First-principles data

Formula; Symmetry; System; Method; Remark; Substitutional energy [eV]
GeSi2Sn3; Cm, #8; In at the Sn position (site 2 of 6), 1-in-18 replacement; GAM; doubtful: it includes the strain energy of another functional's geometry; 0.5
Mn-Co-Al compound Mn2CoAl; F-43m, #216; Nb at the Co position, 1-in-8 replacement; GGA-PBEsol; doubtful; 2.1
Fe-Co-Ga compound FeCo4Ga3; R-3m, #166; Ni at the Co position (8-fold site), 1-in-16 replacement; r²SCAN; -; -0.3
AgSSb; Pnma, #62; O at the S position, 1-in-8 replacement; PBEsol+D3(BJ); doubtful: it includes the strain energy of another functional's geometry; -0.3
La4Te7 (lanthanum telluride); Cmm2, #35; Se at the Te position (5-fold site), 1-in-21 replacement; rev-vdW-DF2; doubtful: it includes the strain energy of another functional's geometry; -0.5
Ge6Si5C3; Cm; P substituting for C (next to 4 Ge), 1 in 6; r2SCAN+SOC; doubtful: it includes the strain energy of another functional's geometry; -1.2
Zn2SSe; Pmm2; Te substituting for S (site 1 of 3), 1 in 6; r²SCAN; -; 1.1
Al2As3Ga4P3; P-4m2, #115; In at the Ga position (site 1 of 2), 1-in-16 replacement; TM; doubtful: it includes the strain energy of another functional's geometry; 0.5
V-Ir-Pt compound V2Ir3Pt3; P-6m2, #187; Fe at the vanadium position (site 2 of 2), 1-in-6 replacement; r²SCAN; doubtful: the cells may be in different spin or electronic states, so their differences needn't come from the stated change; 1.3
TiIrRhIn; I-4m2; Sn substituting for In, 1 in 8; GGA-PBEsol; -; -0.3
mu-phase Ni6Ta7; -; W at the Ta position (15-fold site), 1-in-28 replacement; r²SCAN; -; 0.5
As2Se3; C2/m, #12; B at the As position (6-fold site), 1-in-12 replacement; rVV10; -; 1.0
Sc-Ag-In compound Sc3AgIn2; P-3m1, #164; Zn at the Ag position, 1-in-6 replacement; HSE; -; 0.0
HfP2S6; Fdd2; Si substituting for P, 1 in 8; SevenNet-0 (machine-learned potential); -; -0.5
Pt2Cu5Ge; Pbam; Ag substituting for Pt, 1 in 8; PET-OMAD-S (machine-learned potential); -; 1.1
2H-ScCuO2; P63/mmc; Ta substituting for Sc, 1 in 8; GGA-PBEsol; -; 3.6
Pt-Ag-Cu-Al compound Pt2AgCuAl4; Pmm2, #25; Ge at the Al position (site 4 of 4), 1-in-16 replacement; PET-OMat-S (machine-learned potential); -; 1.0
Hf3Te2 (hafnium telluride); I4/mmm, #139; Na at the Hf position (13-fold site), 1-in-15 replacement; r2SCAN+rVV10; -; 1.5
Ta2RuSi2 (tantalum ruthenium silicide); C2/m, #12; Ag at the Ru position, 1-in-6 replacement; r2SCAN+D3(BJ)-ATM; -; 3.3
Sc-Ti-Ni-Al compound ScTiNi4Al2; P4/mmm, #123; Cd at the Al position (14-fold site), 1-in-8 replacement; BEEF-vdW; doubtful: it includes the strain energy of another functional's geometry; 1.3
CaAl4O7; C2/c; Ge substituting for O (site 1 of 4), 1 in 28; GGA-PBEsol; -; 8.9
Al2AsInN2; Cm, #8; P at the N position (site 1 of 4), 1-in-12 replacement; r2SCAN+SOC; doubtful: it includes the strain energy of another functional's geometry; 0.6
delafossite CoO2Pt; -; Lu at the Pt position, 1-in-7 replacement; HSE; -; -3.9
Ni-Ag-Cu-Al compound NiAgCu2Al6; P3m1, #156; Au at the Ni position, 1-in-4 replacement; BEEF-vdW; doubtful: it includes the strain energy of another functional's geometry; 1.2
BaV2O6 (barium vanadium oxide); C222, #21; P at the O position (site 1 of 5), 1-in-18 replacement; vdW-DF2; -; 5.7
TiAl2; C2/m; Pb substituting for Ti, 1 in 18; GGA-PBEsol; doubtful: it relaxed to a cell whose proportions differ from the given one's by over 8%; 3.5
PuOsB4 (plutonium osmium boride); Cmmm, #65; Co at the Os position, 1-in-4 replacement; DFT-LDA; "not the ground state; doubtful: it includes the strain energy of another functional's geometry"; -0.1
PdPtNi2Ge2 (palladium platinum nickel germanide); P4mm, #99; Cu at the Pd position, 1-in-4 replacement; r²SCAN; -; 1.3
MoO3-II; P2_1/m, #11; In at the Mo position, 1-in-8 replacement; rVV10; -; 7.7
Mn3N2 (manganese nitride); I4/mmm, #139; Be at the Mn position (5-fold site), 1-in-24 replacement; PET-OMat-S (machine-learned potential); -; -0.1
Cd7ZnSe5Te3; P3m1; P substituting for Se (site 3 of 5), 1 in 15; PET-OMat-S (machine-learned potential); -; 1.5
Co3CuN (cobalt copper nitride); Pm-3m, #221; C at the N position, 1-in-8 replacement; r²SCAN; -; 0.7